First-principles data

formula & system & functional & remark & C 1s XPS binding energy referred to the vacuum level of the surface before adsorption and calibrated to a single measured peak [eV] \\
\hline
dried a-SiO$_2$ with strained, exposed Si atoms and 1.4 free OH groups per nm² & C atom (in C4H13N2Si; bonded to 3 H and N; one of 4 alike) of reacted SiH(NMe2)3 (split into C4H13N2Si (on O) and C2H6N (on Si)), coverage 0.69 × 10¹⁴ cm⁻² & r2SCAN ΔSCF on r2SCAN+rVV10 geometries & its lab check passed, but had no case like this; one small patch, and a learned potential made the glass; the surface is metastable, as it has a lower form; other products may be lower & 291.32 \\